We ran LDA on r2SCAN+rVV10 geometries on an unsupported 6-cation-layer ZrO₂ (001) slab cleaved from the monoclinic P21/c phase (27 Å² surface cell, 1 × (one O swapped for 2 F) on each of the top and bottom faces) (remark: not checked against measurements) and found that its surface energy γ (mean of both faces, relative to the crystal and free HF and H2O at 0 K) is 0.03 J m-2, its relative energy (references: monoclinic P21/c bulk, free HF and free H₂O, 0 K) is 8.2 meV per cation, its reaction energy relative to the bare film per O replaced by 2 F, consuming HF and releasing H₂O (negative if favorable) is -3.033 eV and its absolute electrostatic potential energy difference between the vacuum regions on either side of the slab is 0.00 eV.

We ran r2SCAN+rVV10//rev-vdW-DF2 on the (100) face of Rh2 Si1 [Pnma, #62] (outer planes as cut: Rh/Rh/Si/Si at depths of 0.0/0.7/1.1/1.4 Å, axes: 5.5 × 3.9 × 7.4 Å) (remark: not checked against measurements) and found that its surface energy γ is 2.72 J m-2.

When a free-standing (011) film of 8 cation layers cut from monoclinic (P21/c) Hf0.5Zr0.5O2 (Hf and Zr in alternate planes, with 5 H2O taken up on each face per 38 Å² cell) is calculated with r2SCAN+rVV10 (remark: this method missed its lab check), the surface energy γ (mean of both faces, relative to the crystal and free H2O at 0 K) is -0.84 J m-2 and the total-energy change on adsorption per H₂O added to the pristine slab (negative if stabilizing) is -1.282 eV.

We ran PBEsol on r2SCAN+rVV10 geometries on an unsupported 8-cation-layer (101) slab cleaved from ferroelectric o-HfO₂ (Pca21) (polar axis c, in-plane lattice relaxed, with areas as cut, with 1 × (OH⁻ added on the positive face and H⁺ added on the negative face) per 36 Å² cell) (remark: not checked against measurements) and found that its surface energy γ (mean of both faces, relative to the crystal and free H2O at 0 K) is 1.16 J m-2, its energy with respect to the bulk monoclinic (P21/c) phase and isolated H₂O at 0 K is 390.3 meV per cation and its parent bulk phase energy with the monoclinic (P21/c) bulk set to zero is 60.0 meV per cation.

We ran LDA on rescaled PBEsol geometries on the crystal surface cut parallel to the (1 1 1̄) plane of Mo1 Si2 (C11b structure, unreconstructed, vicinal to (110), third lowest-energy edge termination in PBEsol at midway chemical potentials, whose least coordinated atom is Mo with 5 neighbours, with 1 fewer Si atom per period than the crystal and its terraces would have) (remark: not checked against measurements) and found that its surface energy γ (chemical potentials midway between the pure elements' limits) is 3.09 J m-2.

We ran r2SCAN+rVV10//rev-vdW-DF2 on the (001) face of Si2 W1 [I4/mmm, #139] (outer planes as cut: Si/Si/W/Si at depths of 0.0/1.3/2.6/3.9 Å, axes: 3.2 × 3.2 × 7.9 Å) (remark: not checked against measurements) and found that its surface energy γ (at mid-range chemical potentials) is 3.39 J m-2.

When an isolated AlN(112̄0) slab of 5 cation planes built from the P6_3mc wurtzite phase (pristine surface) is calculated with r2SCAN on r2SCAN+rVV10 geometries (remark: not checked against measurements), the surface energy γ (mean of both faces) is 2.55 J m-2, the energy referenced to the bulk hexagonal wurtzite (P63mc) crystal is 849.5 meV per cation and the absolute electrostatic potential energy difference between the vacuum regions on either side of the slab is 0.00 eV.

When a freestanding (001)-oriented rutile TiO₂ (P42/mnm) film 10 cation layers thick (cell: 2×2, cell area: 84 Å², H₂O uptake: 4 per face per cell) is calculated with PBEsol on r2SCAN+rVV10 geometries (remark: the same calculation in r2SCAN+rVV10 missed its lab check), the surface energy γ (mean of both faces, relative to the crystal and free H2O at 0 K) is 0.29 J m-2 and the total-energy change on adsorption per H₂O added to the pristine slab (negative if stabilizing) is -1.347 eV.